DFT results

vdW-DF run on Ag1 S2 Sc1 (space group P-4m2, No. 115) finished: lowest optical-branch frequency at the BZ center (negative for an imaginary mode) = 42.58 cm^-1
HSE06 run on Mg3 Mn3 Se4 Te2 (space group P3m1, No. 156), +1% biaxial strain in the (0001) plane (remark: not the ground state) finished: lowest optical-branch frequency at the BZ center (negative for an imaginary mode) = 24.74 cm^-1
HSE06 run on HfAu4 (space group I4/m) finished: lowest optical-branch frequency at the BZ center (negative for an imaginary mode) = 75.84 cm^-1
HSE06 run on Au3 Sb1 Se4 (space group P-43m, No. 215) finished: lowest optical-branch frequency at the BZ center (negative for an imaginary mode) = -28.65 cm^-1
PBEsol run on In2 Ni1 (space group Fm-3m, No. 225), +1% biaxial strain in the (001) plane finished: lowest optical-branch frequency at the BZ center (negative for an imaginary mode) = 134.1 cm^-1
SG4 run on β-platinum dioxide, -4.5% uniaxial strain along [001] finished: lowest optical-branch frequency at the BZ center (negative for an imaginary mode) = 177.9 cm^-1
PET-OMat-S (machine-learned potential) run on Co6 Ga1 In2 Sc3 (space group C2/m, No. 12) finished: lowest optical-branch frequency at the BZ center (negative for an imaginary mode) = 88.35 cm^-1
BEEF-vdW run on In1 Pd1 Pt1 Sc1 (space group F-43m, No. 216) finished: lowest optical-branch frequency at the BZ center (negative for an imaginary mode) = 80.71 cm^-1